We ran r2SCAN (VASP, unrelaxed) on a-Ni0.50(Si,Ge)0.50/Si0.5Ge0.5 interface model 3 with P_Ge in plane 3 (site 2, first shell of 3 Ge and 1 Si) and found that its energy change on segregation from the bulk is -0.7 eV and its shift in the Schottky barrier for electrons is -0.415 eV. When a -4.2% strained Ir/Ir/Ru(0001) slab with adsorbed O atoms is calculated with r2SCAN (VASP, free layers: 2, layers: 4, spin orbit: False), the O adsorption energy at 1/4 ML coverage is -1.70 eV and the out-of-plane O vibration frequency at 1/4 monolayer is 597 cm^-1. When the (31-40) ruthenium grain boundary is calculated with LDA (CP2K, unrelaxed, basis: double-ζ polarised, mesh ang: 24, reach ang: 12, transmission mesh ang: 90), the specific resistance is 0.717 fΩ m². We ran r2SCAN (our DFT code) on O/Tc(1 ML)/Rh/Re(0001) and found that its O adsorption energy at 1/4 ML coverage is -3.75 eV and its ΔWF at 1/4 ML coverage is -0.18 eV. When O migration along the Si⁰–Si²⁺–O path at the Si(001)/SiO2 interface (model B, entry 12, Si–Si distance 2.34 Å, Si–O–Si angle 138°) is calculated with HSE06 hybrid DFT, the formation energy referenced to the atom in crystalline Si is -0.81 eV. We ran LDA (SIESTA, on a learned potential's structure, basis: double-ζ polarised, mesh ang: 28, reach ang: 12, transmission mesh ang: 130) on a Σ19(331) grain boundary in Cu with S in hole 1 and found that its specific resistance is 0.865 fΩ m². When arsenic replacing silicon at site 1 (surrounded by 3 Ge and 1 Si) in atomic layer 3 of sample 7 of an amorphous Ti0.50(Si,Ge)0.50 contact on Si0.5Ge0.5 is calculated with HSE06 + spin-orbit coupling, the energy change on segregation from the bulk is -0.68 eV and the shift in the Schottky barrier for electrons is -0.960 eV. We ran HSE06 (VASP, on a learned potential's structure, cutoff ev: 600, fock grid: Normal, mesh: 3) on the Si atom jump along Si(1+)–O–Si(4+) (across 28, θ(Si–O–Si) = 150°) in Si(110)/SiO2 interface model A at a strain of +1.7% and found that its net energy change on hopping is 1.14 eV. When Ge moving from one O to the next past their shared Si⁴⁺ in model A of non-crystalline SiO2 (around site 79, with Si-O-Si angles of 137° and 138°) is calculated with HSE06 hybrid DFT, the net energy change on hopping is 0.000 eV and the migration barrier is 1.35 eV. When an oxygen adlayer on an Ir(111) slab at +2% strain with the second metal layer replaced by Tc is calculated with r2SCAN (VASP, free layers: 2, k points: 12, layers: 4, spin orbit: True), the O adsorption energy at 1/4 ML coverage is -1.81 eV and the out-of-plane O vibration frequency at 1/4 monolayer is 489 cm^-1. When aluminum replacing silicon at site 1 (surrounded by 2 Ge and 2 Si) in atomic layer 3 of sample 3 of an amorphous Ti0.50(Si,Ge)0.50 contact on Si0.5Ge0.5 is calculated with r2SCAN (our DFT code, on VASP's structure), the energy change on segregation from the bulk is -0.44 eV and the shift in the Schottky barrier for electrons is 0.271 eV. We ran HSE06 (CP2K, on a learned potential's structure, spin orbit: False) on Ga migration along Si²⁺-O-Si²⁺ at a thick Si(001)/SiO2 interface (model E, across site 19, Si-O-Si angle 150°) and found that its formation energy referenced to the atom in crystalline Si is 3.53 eV. When Ga for Si in the film (site 7, with 7 Ti and 3 Si as neighbours) at a contact of amorphous Ti0.50Si0.50 on Si, sample 6 is calculated with r2SCAN meta-GGA, the excess volume introduced by the dopant is 2.61 Å3, the remaining energy difference once the dopant is removed is 0.00024 eV and the magnitude of the irreversible volume change left after dopant removal is 0.23 Å3. When selenium replacing silicon at site 1 (surrounded by 1 Ge and 3 Si) in atomic layer 5 of sample 4 of an amorphous Ti0.33(Si,Ge)0.67 contact on Si0.5Ge0.5 is calculated with r2SCAN meta-GGA, the excess volume introduced by the dopant is 8.41 Å3, the remaining energy difference once the dopant is removed is 0.0011 eV and the magnitude of the irreversible volume change left after dopant removal is 0.24 Å3. We ran BEEF-vdW (Quantum ESPRESSO, free layers: 2, k points: 12, layers: 4) on O2 on a monolayer of Pt on Ru(0001), bare and found that its energy barrier for O2 dissociation is 0.85 eV, its ΔE for dissociative adsorption of O2 is -0.45 eV and its surface work function (WF) before interaction with the incident O2 is 5.67 eV. When chemisorbed O on 1 ML Cu/Ir(111) is calculated with the mean of r2SCAN and BEEF-vdW, the O adsorption energy at 1/4 ML coverage is -1.93 eV, the differential O chemisorption energy (1/4 → 1/2 ML) is -0.84 eV, the adsorption energy E_ads of the O added between 1/2 and 1 ML is 0.47 eV, the ΔWF at 1/4 ML coverage is 0.85 eV, the out-of-plane O vibration frequency at 1/4 monolayer is 430 cm^-1 and the swap energy of the two topmost layers of the oxygen-covered surface is 0.17 eV/atom.